Crystal  Case  Method  Remark  Quadrupole coupling C_Q of ⁷¹Ga [MHz]
amorphous InGaZnO4 quenched at 270 K/ps  Ga atom (bonded to 5 O at 1.87 to 2.03 Å), pristine, quenched model 1  HSE06 on r2SCAN geometries  such values missed their lab check; a learned potential made the glass  12.8